ωB97M-V/SMD//B3LYP-D4 with no outer waters predicts that aqueous [Au(OH)3(H2O)] (square planar, singlet) has an energy of the highest occupied molecular orbital of -10.305 eV, an ε_LUMO (orbital may be diffuse) of -0.446 eV, a ΔE_solv (continuum model) of -114.3 kJ/mol and a total dipole μ_tot of 6.74 D.
ωB97M-V/SMD//B3LYP-D4 with no outer waters gives water-solvated CH₄S (singlet; ligand, in any protonation state: methanethiolate) an energy of the highest occupied molecular orbital of -9.035 eV, an ε_LUMO (orbital may be diffuse) of 1.089 eV, a ΔE_solv (continuum model) of -4.1 kJ/mol and a total dipole μ_tot of 2.09 D.
ωB97M-V/SMD//B3LYP-D4 with no outer waters gives the aqueous [MnF(OH)(H₂O)₄] complex (octahedral, S = 5/2) an energy of the highest occupied molecular orbital of -8.116 eV, an ε_LUMO (orbital may be diffuse) of 0.549 eV, a ΔE_solv (continuum model) of -186.4 kJ/mol and a total dipole μ_tot of 7.01 D.
ωB97M-V/SMD//B3LYP-D4 with no outer waters predicts that the aqueous [Hg(C₂O₄)(H₂O)₃] complex (distorted square pyramidal, singlet, ligand bound by 2 carboxyl O; ligand, in any protonation state: oxalate) has an energy of the highest occupied molecular orbital of -9.603 eV, an ε_LUMO (orbital may be diffuse) of -0.222 eV, a ΔE_solv (continuum model) of -320.5 kJ/mol and a total dipole μ_tot of 28.09 D.
ωB97M-V/SMD//B3LYP-D4 with no outer waters gives [Cu(C₂H₈N₂)(H₂O)]⁺ in aqueous solution (distorted trigonal planar, singlet, ligand bound by 2 amine N; ligand, in any protonation state: ethylenediamine) an energy of the highest occupied molecular orbital of -8.299 eV, an ε_LUMO (orbital may be diffuse) of 0.581 eV, a ΔE_solv (continuum model) of -236.1 kJ/mol and a magnitude of the dipole moment with the center of mass as origin of 1.74 D.
ωB97M-V/SMD//B3LYP-D4 with no outer waters gives [TeO(H₃SiO₄)(OH)₄]- (solvent: water) (octahedral, singlet, ligand bound by 1 O, protonated at O ×3; ligand, in any protonation state: silicate) an energy of the highest occupied molecular orbital of -10.636 eV, an ε_LUMO (orbital may be diffuse) of -0.123 eV, a ΔE_solv (continuum model) of -327.2 kJ/mol and a magnitude of the dipole moment with the center of mass as origin of 12.21 D.
ωB97M-V/SMD//B3LYP-D4 with no outer waters predicts that aqueous [GeF3(OH)(H2O)2] (octahedral, singlet) has an energy of the highest occupied molecular orbital of -11.411 eV, an ε_LUMO (orbital may be diffuse) of 0.455 eV, a ΔE_solv (continuum model) of -176.3 kJ/mol and a total dipole μ_tot of 14.23 D.
ωB97M-V/SMD//B3LYP-D4 with no outer waters gives the aqueous [Au(C₃H₄N₂)(OH)] complex (linear, singlet, ligand bound by 1 ring N, protonated at ring N; ligand, in any protonation state: imidazole) an energy of the highest occupied molecular orbital of -9.331 eV, an ε_LUMO (orbital may be diffuse) of 1.073 eV, a ΔE_solv (continuum model) of -92.9 kJ/mol and a total dipole μ_tot of 14.26 D.
ωB97M-V/SMD//B3LYP-D4 with no outer waters predicts that [Ti(C₆H₅O₇)(OH)₂(H₂O)]- (solvent: water) (distorted octahedral, singlet, ligand bound by 1 alcohol O and 2 carboxyl O, protonated at carboxyl O; ligand, in any protonation state: citrate) has an energy of the highest occupied molecular orbital of -9.914 eV, an ε_LUMO (orbital may be diffuse) of 0.513 eV, a ΔE_solv (continuum model) of -300.2 kJ/mol and a magnitude of the dipole moment with the center of mass as origin of 13.45 D.
ωB97M-V/SMD//B3LYP-D4 with no outer waters predicts that the aqueous [Hf(C₂F₃O₂)(OH)₃(H₂O)₂] complex (distorted octahedral, singlet, ligand bound by 1 carboxyl O; ligand, in any protonation state: trifluoroacetate) has an energy of the highest occupied molecular orbital of -10.909 eV, an ε_LUMO (orbital may be diffuse) of 0.616 eV, a ΔE_solv (continuum model) of -151.0 kJ/mol and a total dipole μ_tot of 8.84 D.
ωB97M-V/SMD//B3LYP-D4 with no outer waters gives the aqueous [Mg(NH₃)(H₂O)₅]²⁺ ion (octahedral, spin multiplicity 1) an energy of the highest occupied molecular orbital of -11.855 eV, an ε_LUMO (orbital may be diffuse) of 0.370 eV, a ΔE_solv (continuum model) of -863.5 kJ/mol and a magnitude of the dipole moment with the center of mass as origin of 3.34 D.
ωB97M-V/SMD//B3LYP-D4 with no outer waters gives the aqueous [CeCl(H₂O)₇]³⁺ ion (square antiprismatic, singlet) an energy of the highest occupied molecular orbital of -11.312 eV, an ε_LUMO (orbital may be diffuse) of -3.294 eV, a ΔE_solv (continuum model) of -1953.1 kJ/mol and a magnitude of the dipole moment with the center of mass as origin of 19.01 D.